{"formula": "AgBi2PO6", "sg": "P2/m", "xc": "hybrid DFT (HSE06)", "mean distance from Bi to its 6 nearest neighbours [Å]": 2.346, "mean distance from P to its 6 nearest neighbours [Å]": 2.266}
{"formula": "MgCdZnO3", "sg": "Imm2, no. 44", "xc": "optPBE-vdW", "formation energy [eV/atom]": -1.87}